Computed values

We ran r2SCAN with a full core hole on an O atom (of a hydroxyl; neighbours Ga at 1.84 Å (which has 4 O), In at 2.12 Å (5 O); H at 1.042 Å; 1.04 Å from the defect) at interstitial H (charge +1; as a hydroxyl; nearest metals Ga at 2.3 Å, In at 2.7 Å, In at 2.8 Å, Ga at 2.8 Å and In at 3.0 Å) in glassy InGaZnO4 (1 eV line broadening, absolute energy scale set by the measured peak of ZnO) (remark: such values missed their lab check; a learned potential made the glass) and found that its O K-edge absorption onset at a cross section of 0.25 Mb is 533.15 eV, its centre of gravity of the oxygen K-edge X-ray absorption spectrum over 528–548 eV is 539.63 eV, its oxygen K-edge absorption peak energy (1st of 2 peaks) is 535.4 eV and its photon energy of O K-edge absorption peak 2 of 2 is 540.4 eV.